First-principles data

Compound & Symmetry & Case & Theory & Remark & Result \\
\hline
ordered Zr₀.₃₇₅Ti₀.₆₂₅N & F222, No. 22 & carbon substitutional on nitrogen (C_N) (site 2 of 5), 1 of 16 replaced & PBEsol & - & density of states within about 0.4 eV of the Fermi level 0.401 states/eV per atom \\
MoSi2-type PdTi₂ & - & iridium substitutional on titanium (Ir_Ti), 1 of 18 replaced & r²SCAN & - & density of states within about 0.4 eV of the Fermi level 0.798 states/eV per atom \\
Mg6InAl & P4/mmm & Sn substituting for Mg (next to 4 In and 8 Mg), 1 in 24 & BLYP & - & density of states within about 0.4 eV of the Fermi level 0.418 states/eV per atom \\
PtPd12In3 & P4/mmm & neutral In vacancy (site 2 of 2), 32-atom cell & r2SCAN-L & - & density of states within about 0.4 eV of the Fermi level 1.068 states/eV per atom \\
NbTa₄TiC₆ & Pmm2, No. 25 & manganese substitutional on titanium (Mn_Ti), 1 of 4 replaced & PBEsol & - & density of states within about 0.4 eV of the Fermi level 0.344 states/eV per atom; spin polarisation near the Fermi level 0.35 %; net spin moment of the cell 2.171 μB; largest spin moment on one atom 2.154 μB \\
Ta2CSi & P63/mmc & neutral C-on-Si antisite, 32-atom cell & PBEsol & - & density of states within about 0.4 eV of the Fermi level 0.365 states/eV per atom \\
Al₂Ta₃Zr₃C₄ & P3m1, No. 156 & neutral zirconium vacancy defect (Vac_Zr) (site 3 of 3), 36-atom host supercell & PBEsol & - & density of states within about 0.4 eV of the Fermi level 0.311 states/eV per atom \\
GaRu₄Zr₃ & C2/m, No. 12 & - & PBEsol & - & density of states within about 0.4 eV of the Fermi level 0.399 states/eV per atom \\
Sr9In3O2 & P-3 & - & HSEsol & - & density of states within about 0.4 eV of the Fermi level 0.703 states/eV per atom \\
L21 AlRu₂Nb & - & gallium substitutional on ruthenium (Ga_Ru), 1 of 16 replaced & HSE12s & - & density of states within about 0.4 eV of the Fermi level 0.257 states/eV per atom \\
Mg7Zn & P3m1 & neutral Mg-on-Zn antisite, 72-atom cell & HSE06 & - & density of states within about 0.4 eV of the Fermi level 0.300 states/eV per atom \\
SrIn5 & P6/mmm & neutral O interstitial, 36-atom cell & r²SCAN & doubtful & density of states within about 0.4 eV of the Fermi level 0.459 states/eV per atom \\